{"compound": "Ca7Ge3N2", "space_group": "I4/mmm", "method": "r²SCAN", "density [g/cm³]": 3.11, "energy above competing phases [meV/atom]": 110, "cohesive energy [eV/atom]": 3.73, "states at Fermi level [per eV per atom]": 0.40}
{"compound": "vacancy-ordered double perovskite cesium tellurium chloride", "method": "r2SCAN+rVV10", "density [g/cm³]": 3.61, "energy above competing phases [meV/atom]": -107, "cohesive energy [eV/atom]": 2.94, "experiment": "density = 3.49 g/cm³ (K2PtCl6 type, 298 K, pycnometry in toluene)"}
{"compound": "MnFe6Co5", "space_group": "Cmmm", "method": "r²SCAN", "density [g/cm³]": 8.20, "energy above competing phases [meV/atom]": 62, "cohesive energy [eV/atom]": 4.71, "states at Fermi level [per eV per atom]": 0.46}
{"compound": "B2 CoGa", "system": "without spin polarization", "method": "r²SCAN", "density [g/cm³]": 9.29, "cohesive energy [eV/atom]": 3.94, "states at Fermi level [per eV per atom]": 0.48}
{"compound": "chalcopyrite silver aluminium selenide", "method": "r²SCAN", "density [g/cm³]": 4.94, "energy above competing phases [meV/atom]": -49, "cohesive energy [eV/atom]": 3.62, "experiment": "density = 5.07 g/cm³ (chalcopyrite, X-ray)"}
{"compound": "CrVO3", "space_group": "R-3", "method": "r2SCAN+U", "density [g/cm³]": 5.05, "energy above competing phases [meV/atom]": 1}
{"compound": "double perovskite Ba2YSbO6", "method": "r²SCAN", "density [g/cm³]": 6.44, "energy above competing phases [meV/atom]": -110, "cohesive energy [eV/atom]": 5.73}
{"compound": "WCo7", "space_group": "P-6m2, hexagonal", "method": "r²SCAN", "density [g/cm³]": 11.17, "energy above competing phases [meV/atom]": 161, "cohesive energy [eV/atom]": 4.97, "states at Fermi level [per eV per atom]": 0.96}
{"compound": "KCrF6", "space_group": "R-3", "method": "r2SCAN+U", "density [g/cm³]": 3.10, "energy above competing phases [meV/atom]": -43}
{"compound": "Pt3Ge", "space_group": "I4/mcm, tetragonal", "method": "r²SCAN", "density [g/cm³]": 17.88, "energy above competing phases [meV/atom]": 13, "cohesive energy [eV/atom]": 5.54, "states at Fermi level [per eV per atom]": 0.17}
{"compound": "CuIn3Sb2Te2", "space_group": "P-4m2, tetragonal", "method": "r²SCAN", "density [g/cm³]": 5.74, "energy above competing phases [meV/atom]": 11, "cohesive energy [eV/atom]": 2.89}
{"compound": "ZnAl2Se2S2", "space_group": "C2, monoclinic", "method": "r2SCAN+rVV10", "density [g/cm³]": 3.66, "energy above competing phases [meV/atom]": 18, "cohesive energy [eV/atom]": 4.04}
{"compound": "Hf5Ge3B", "space_group": "P63/mcm", "method": "r²SCAN", "density [g/cm³]": 12.00, "energy above competing phases [meV/atom]": 10, "cohesive energy [eV/atom]": 6.32, "states at Fermi level [per eV per atom]": 0.53}
{"compound": "Sr2SiS4", "space_group": "P21/m, monoclinic", "method": "r²SCAN", "density [g/cm³]": 3.19, "energy above competing phases [meV/atom]": -61, "cohesive energy [eV/atom]": 4.69, "experiment": "density = 3.18 g/cm³ (monoclinic, direct density measurement)"}
{"compound": "La3NiSn2", "space_group": "Pnma", "method": "r²SCAN", "density [g/cm³]": 6.59, "energy above competing phases [meV/atom]": 24, "cohesive energy [eV/atom]": 4.59, "states at Fermi level [per eV per atom]": 0.37}
{"compound": "Ca2(O2)Cl2", "space_group": "C2/m, monoclinic", "method": "r²SCAN", "density [g/cm³]": 2.53, "energy above competing phases [meV/atom]": 33, "cohesive energy [eV/atom]": 4.50}
{"compound": "NaPbF3", "space_group": "R3c, rhombohedral", "method": "r²SCAN", "density [g/cm³]": 6.04, "energy above competing phases [meV/atom]": 19, "cohesive energy [eV/atom]": 4.00}
{"compound": "Zr4ZnGa3", "space_group": "Pmm2, orthorhombic", "method": "r²SCAN", "density [g/cm³]": 6.91, "energy above competing phases [meV/atom]": 28, "cohesive energy [eV/atom]": 4.69, "states at Fermi level [per eV per atom]": 0.64}
{"compound": "CsK2Au7", "space_group": "Cmmm, orthorhombic", "method": "r²SCAN", "density [g/cm³]": 9.58, "energy above competing phases [meV/atom]": 18, "cohesive energy [eV/atom]": 2.93, "states at Fermi level [per eV per atom]": 0.16}
{"compound": "Sr4H7", "space_group": "P-43m, cubic", "method": "r²SCAN", "density [g/cm³]": 2.93, "energy above competing phases [meV/atom]": 55, "cohesive energy [eV/atom]": 2.72, "states at Fermi level [per eV per atom]": 0.17}
{"compound": "Ca3Ga3N5", "space_group": "P-1, triclinic", "method": "r²SCAN", "density [g/cm³]": 4.37, "energy above competing phases [meV/atom]": 37, "cohesive energy [eV/atom]": 4.35}
{"compound": "ordered W0.25Mo0.75", "space_group": "Fm-3m, cubic", "method": "r²SCAN", "density [g/cm³]": 12.47, "energy above competing phases [meV/atom]": 1, "cohesive energy [eV/atom]": 6.22, "states at Fermi level [per eV per atom]": 0.53}
{"compound": "La8CoNi2", "space_group": "Pbcm, orthorhombic", "method": "r²SCAN", "density [g/cm³]": 6.58, "energy above competing phases [meV/atom]": 14, "cohesive energy [eV/atom]": 4.26, "states at Fermi level [per eV per atom]": 0.99}
{"compound": "ordered Ga0.25Al1.75O3", "space_group": "R-3, rhombohedral", "method": "r²SCAN", "density [g/cm³]": 4.33, "energy above competing phases [meV/atom]": 8, "cohesive energy [eV/atom]": 6.25}
{"compound": "β-Al2TiO5", "space_group": "Cmcm", "method": "r²SCAN", "density [g/cm³]": 3.72, "energy above competing phases [meV/atom]": 23, "cohesive energy [eV/atom]": 6.55, "experiment": "density = 3.73 g/cm³ (tielite (pseudobrookite type))"}
{"compound": "double perovskite Ba2MgWO6", "space_group": "Fm-3m", "method": "r2SCAN+U", "density [g/cm³]": 7.19, "energy above competing phases [meV/atom]": -54}
{"compound": "PrTiN2", "space_group": "R-3m", "method": "r²SCAN", "density [g/cm³]": 7.00, "energy above competing phases [meV/atom]": 207, "states at Fermi level [per eV per atom]": 0.31}
{"compound": "K2B12H12 (potassium dodecahydrododecaborate)", "space_group": "Fm-3, cubic", "method": "r²SCAN", "density [g/cm³]": 1.24, "energy above competing phases [meV/atom]": -101, "cohesive energy [eV/atom]": 4.41}
{"compound": "Zr3GaO", "space_group": "Cmcm", "method": "r²SCAN", "density [g/cm³]": 7.04, "energy above competing phases [meV/atom]": -2, "cohesive energy [eV/atom]": 6.05, "states at Fermi level [per eV per atom]": 0.47}
{"compound": "Al2CS", "space_group": "P-4m2, tetragonal", "method": "r²SCAN", "density [g/cm³]": 2.68, "cohesive energy [eV/atom]": 5.11}
{"compound": "BaCuP", "space_group": "P63/mmc, hexagonal", "method": "r²SCAN", "density [g/cm³]": 5.50, "energy above competing phases [meV/atom]": -60, "cohesive energy [eV/atom]": 3.99, "states at Fermi level [per eV per atom]": 0.11}
{"compound": "NbPt6Ga", "space_group": "P4/mmm, tetragonal", "method": "r²SCAN", "density [g/cm³]": 18.04, "energy above competing phases [meV/atom]": 4, "cohesive energy [eV/atom]": 6.03, "states at Fermi level [per eV per atom]": 0.22}